Simulation summary

compound  case  method  remark  result
SiHCl2* → SiCl2* + H* on the Si-terminated tetragonal MoSi2(112) surface  -  rev-vdW-DF2  this method missed its lab check  ETS − EIS, with the adsorbed reactant as initial state 0.60 eV
pristine (001) facet of C54-type TiSi2  surface Si atom (bonded to 2 Si and 4 Ti, and to Hf of the adsorbate; level with the adsorbate-free surface's top heavy atom) beside intact adsorbed HfCp(NMe2)3, 0.64 nm⁻² coverage  r2SCAN on r2SCAN+rVV10 geometries  the thin slab distorts; the surface is metastable, as it has a lower form; partly dissociated, with a bond stretched by over 18%  atoms-in-molecules (AIM) charge on Si in the ground state -0.82 e; net Bader charge of the core-ionized silicon atom, core-hole charge included -1.25 e